At the r2SCAN meta-GGA level, WCrPt6 [P4/mmm] shows an on-site magnetic moment m_W of 0.40 Bohr magnetons and an on-site magnetic moment m_Cr of 3.49 Bohr magnetons.
At the r2SCAN shifted to the HSE06 gap level, Li₃MnS₈Y₃ [R3̄m] shows a real part of the refractive index at 589 nm with the electric field perpendicular to c of 2.73 and a nc(589 nm) of 2.60.
At the r2SCAN+rVV10 level, Br₇Ta₃Te [Cm] shows an energy above the convex hull of 0.0 meV atom⁻¹, a crystal binding energy relative to isolated atoms of 4.41 eV per atom, a theoretical density of 6.83 g/cm³ and an energy of formation including the spin-orbit interaction of -0.964 eV per atom.
At the r2SCAN+rVV10 level, C₆H₂₂CuN₄O₈ [P1̄] shows an average atomic basin volume of nitrogen from Bader analysis of 11.9 Å³, an average atomic basin volume of hydrogen from Bader analysis of 3.4 Å³, an average atomic basin volume of copper from Bader analysis of 10.4 Å³, an average atomic basin volume of carbon from Bader analysis of 6.3 Å³ and an average atomic basin volume of oxygen from Bader analysis of 16.9 Å³.
According to r2SCAN+U shifted to the HSE06 gap, InO₁₂P₃Ti₂ [R3̄c] has a real part of the refractive index at 589 nm with the electric field perpendicular to c of 2.01 and a nc(589 nm) of 2.17.
According to r2SCAN meta-GGA, HfTiB4 [P6/mmm] has a small-sphere absorption in water over the 400–700 nm range of 14 μm²/μm³ and a small-sphere absorption in water over the 700–1350 nm range of 4.4 μm²/μm³.
At the r2SCAN+rVV10 level, Ba₂LaNaS₄ [P2/m] shows a me* along [101] of 0.36 m₀, a conduction-band effective mass along b of 0.37 m₀ and a me* along [101̄] of 2.8 m₀.
According to r2SCAN+U, BaBe₂F₈V [R3̄] has an effective mass of electrons of 0.56 m₀.
According to r2SCAN+rVV10, RbTlSb [C2/m] has a Fermi-level DOS projected onto Tl 6s orbitals (per eV per Tl atom) of 0.032, a Fermi-level DOS projected onto Tl 6p orbitals (per eV per Tl atom) of 0.14, a Fermi-level DOS projected onto Sb 5s orbitals (per eV per Sb atom) of 0.044 and a Fermi-level DOS projected onto Sb 5p orbitals (per eV per Sb atom) of 0.23.
At the r2SCAN+rVV10 level, AuI₃K₄ [Cmmm] shows a volume per atom of 41 A^3/atom.
According to r2SCAN meta-GGA, YAgGa [P-6m2] has a lightness in the CIE L*a*b* color space of 79, a CIELAB red-green coordinate a* of -3, a b* of 16 and a chroma in the CIE L*a*b* colour space of 16.
At the r2SCAN+rVV10 level, C30H22Br8Cd2N4O12 [P-1] shows a hole eff. mass (15° from [11̄1̄]) of 2.6 m₀, a hole eff. mass (24° from [111̄]) of 5.5 m₀ and a hole effective mass at 20° from the normal to the bc plane of 9.8 m₀.
At the r2SCAN+rVV10 shifted to the HSE06 gap level, GaS₉Y₅ [P1̄] shows a long-wavelength refractive index of 2.32, a clamped-ion dielectric permittivity ε(∞) of 5.38, a refractive index n (λ = 589 nm) of 2.45, a long-wavelength birefringence of 0.039, an optical birefringence at 589 nm of 0.045 and a νd of 13.
At the r2SCAN+rVV10 level, KCuBr2 [Cmcm] shows a mh* (∥ c) of 1.1 m₀, a mh* (∥ a) of 4.5 m₀ and an effective mass of holes in the b direction of 11 m₀.
At the r2SCAN meta-GGA level, CdSe2O5 [C2/c] shows an elastic constant C11 of 91.9 GPa, an elastic constant C12 of 44.4 GPa, an elastic constant C13 of 10.5 GPa, an elastic constant C22 of 105 GPa, an elastic constant C23 of 19.4 GPa and an elastic constant C33 of 40.0 GPa.
According to r2SCAN meta-GGA, AuCScY₂ [P4/mmm] has an interband contribution to ε2 at 0.5 eV of 42, an interband contribution to ε2 at 0.75 eV of 18, an interband contribution to ε2 at 1 eV of 13, an interband contribution to ε2 at 1.25 eV of 14, an interband contribution to ε2 at 1.5 eV of 16 and an interband contribution to ε2 at 2 eV of 13.
According to r2SCAN+rVV10, Na3TlAs2 [Ibam] has an enthalpy of formation of -0.4 eV per atom.
According to r2SCAN meta-GGA, Ge₂Pd₂Pt₃ [C2/m] has a Pd 4d orbital occupancy per atom of 9.3, a mean energy of the filled palladium 4d states measured from the Fermi level of -2.95 eV, a Pt 5d orbital occupancy per atom of 9.0, a mean energy of the filled platinum 5d states measured from the Fermi level of -3.50 eV, a Ge 4s orbital occupancy per atom of 1.4 and a mean energy of the filled germanium 4s states measured from the Fermi level of -9.96 eV.
At the r2SCAN meta-GGA level, Li₃PaPu₂S₆ [C2/m] shows a calculated band gap Eg of 0.0 eV.
According to r2SCAN meta-GGA, TiFeCo4 [F-43m] has an enthalpy of formation of -0.1 eV per atom.
According to r2SCAN meta-GGA, KNa₇O₇Pb₂ [P2₁/c] has a K 3p orbital occupancy per atom of 5.9, a mean energy of the filled potassium 3p states measured from the valence band edge of -13.17 eV, a Pb 6s orbital occupancy per atom of 1.2, a mean energy of the filled lead 6s states measured from the valence band edge of -6.87 eV, a Pb 6p orbital occupancy per atom of 1.3 and a mean energy of the filled lead 6p states measured from the valence band edge of -2.65 eV.
At the r2SCAN meta-GGA level, Ca3Ag2Sn4 [C2/m] (remark: metallic, and in good metals electrons carry most of the heat) shows a ratio of bulk modulus to shear modulus of 2.09, a longitudinal sound velocity of 3.80 km s⁻¹, a vt of 2.05 km s⁻¹, a Debye velocity of 2.29 km s⁻¹, a θD of 229 K and an amorphous limit of the lattice thermal conductivity of 0.50 W/mK.
According to r2SCAN+U, Cl₈NpPbTl₂ [P2/m] has a volume per atom of 35 A^3/atom.
According to r2SCAN meta-GGA, AsHoS [Pnma] has a lightness in the CIE L*a*b* color space of 73, a CIELAB red-green coordinate a* of 0.00, a b* of 12 and a chroma in the CIE L*a*b* colour space of 12.
According to r2SCAN meta-GGA, tricopper silicide (Cu₃Si) [I4/mmm] has an unscreened Drude plasma frequency ħω_p of 7.41 eV, a smallest principal Drude plasma energy ħω_p of 6.92 eV, a plasmonic figure of merit −ε′/ε″ at 633 nm of 1.5, a solar-weighted absorptance of an optically thick sample of 26 %, a T_lum (film thickness 10 nm) of 38 % and an average imaginary part of the interband relative permittivity (800–2500 nm) of 33.
According to r2SCAN meta-GGA, O₁₀P₃Pb₂ [Cm] has an unscreened Drude plasma frequency ħω_p of 1.47 eV, a smallest principal Drude plasma energy ħω_p of 1.12 eV, a lowest plasmon excitation energy of 23.75 eV, a solar-weighted absorptance of an optically thick sample of 88 %, a T_lum (film thickness 10 nm) of 90 % and a width of the energy range where the principal components of Re ε differ in sign of 0.07 eV.
At the r2SCAN meta-GGA level, FeAs4 [C2221] shows an enthalpy of formation of -0.1 eV per atom.
At the r2SCAN meta-GGA level, La₂MgPt₂Zn₃ [Cm] shows a Zn 3d orbital occupancy per atom of 10 and a mean energy of the filled zinc 3d states measured from the Fermi level of -7.26 eV.
At the r2SCAN+rVV10 level, TcCl2F5 [P-1] shows an enthalpy of formation of -1.7 eV per atom.
According to r2SCAN meta-GGA, AlInS₄Zn [I4̄] has an effective mass of electrons of 0.29 m₀.
At the r2SCAN shifted to the HSE06 gap level, CaF₆Tc [R3̄] shows a real part of the refractive index at 589 nm with the electric field perpendicular to c of 1.51 and a nc(589 nm) of 1.52.
At the r2SCAN meta-GGA level, F₄MoNa₂O₂ [P2₁/c] shows an elastic constant C46 of -1.2 GPa.